Computed values

formula; symmetry; case; method; remark; highest phonon wavenumber at q = 0 (without LO–TO splitting) [cm^-1]
Cu3ZnAl2; P4/mmm; -; MACE-MPA-0 (machine-learned potential); without LO-TO splitting; 296
Na2Mg2PBi; P4mm; -; PET-MAD-S 1.6 (machine-learned potential); without LO-TO splitting; 316
ordered In₀.₅AlGa₀.₅NSb; Pm; -; HSE06; without LO-TO splitting; 738
anti-rutile Ti₂N; -; -2% equibiaxial strain in (110); PBEsol; without LO-TO splitting; 710
TaMo₆; R3̄m; +2% equibiaxial strain in (0001); MACE-MPA-0 (machine-learned potential); without LO-TO splitting; 225
Ba₂Mg₂P₂O; I4/mmm; -; GAM; without LO-TO splitting; 388
Ba₃Tl₂O₆; I4/mmm; -; PBEsol; without LO-TO splitting; 515
BaNi₂P₂; I4/mmm; +3.6% equibiaxial strain in (001), other strain components zero; HSE12; "doubtful: it relaxed to a cell whose proportions differ from the given one's by over 8%; without LO-TO splitting"; 327